DFT-r2SCAN run on In2CuSb (Amm2) (remark: doubtful: it includes the strain energy of another functional's geometry) finished: formation energy per atom = 0.0 eV/atom
SevenNet-l3i5 (machine-learned potential) run on ordered CsRu2As1.5P0.5 (Amm2) finished: formation energy per atom = -0.5 eV/atom
DFT-r2SCAN run on CrRh4CuAl2 (P4/mmm) finished: formation energy per atom = -0.6 eV/atom
DFT-PBEsol run on Ca3Fe2PbO9 (P-3m1) finished: formation energy per atom = -1.9 eV/atom
DFT-r2SCAN run on Ca4Mn3Zn (Pmm2) finished: formation energy per atom = 0.1 eV/atom
MACE-MPA-0 (machine-learned potential) run on MnFe3Si4 (R3) finished: formation energy per atom = -0.5 eV/atom
rMS-RPBEl run on In2Si5 (R-3m) (remark: doubtful: it includes the strain energy of another functional's geometry) finished: formation energy per atom = 0.5 eV/atom
MACE-MPA-0 (machine-learned potential) run on Fe2Co7 (P-31m) finished: formation energy per atom = 0.0 eV/atom
vdW-DF run on Hf2TaSe6 (R-3) (remark: doubtful: it includes the strain energy of another functional's geometry) finished: formation energy per atom = -1.1 eV/atom
MACE-MPA-0 (machine-learned potential) run on Co3Pd2Ni3 (P3m1) finished: formation energy per atom = 0.1 eV/atom
DFT-r2SCAN run on Ga5Sb2AsS3 (Pmm2) finished: formation energy per atom = -0.5 eV/atom
mBEEF run on MgSc2Ir (P4/mmm) finished: formation energy per atom = -0.6 eV/atom